First-principles data

formula	system	theory	remark	result
Si(100)-(2×1) with F-saturated dimers (1 F on each dimer Si)	one impact of a neutral 35 eV Ar atom, θ_in = 0°, aimed 0.1 Å from the topmost atom, here F, along a line 0.11 Å from F 1.5 Å above the top and 0.60 Å from Si in the top level, surface at 0 K, depth below the host's top atom, negative if above	r²SCAN molecular dynamics	one trajectory, not a mean	depth coordinate of the projectile at time 1 fs -4.74 angstrom; depth coordinate of the projectile at time 6 fs -4.09 angstrom; depth coordinate of the projectile at time 11 fs -3.44 angstrom; depth coordinate of the projectile at time 16.6 fs -2.80 angstrom; depth coordinate of the projectile at time 19.4 fs -2.56 angstrom; depth coordinate of the projectile at time 32.2 fs -2.17 angstrom
bare (001)-oriented monoclinic HfO2, reconstructed	one impact of a neutral 25 eV Ar atom, normal incidence, impact parameter 1.65 Å to O (0.1 Å below the top) and 1.17 Å to another O (1.7 Å below the top), slab at 0 K, depths below the host's highest atom, negative above it	r²SCAN molecular dynamics	one trajectory, not a mean	depth coordinate of the projectile at time 34.6 fs 0.49 angstrom; depth coordinate of the projectile at time 40.8 fs 0.89 angstrom; depth coordinate of the projectile at time 85.1 fs 1.42 angstrom; depth coordinate of the projectile at time 143.1 fs 0.05 angstrom; depth coordinate of the projectile at time 185.1 fs -1.24 angstrom; depth coordinate of the projectile at time 242.1 fs -3.14 angstrom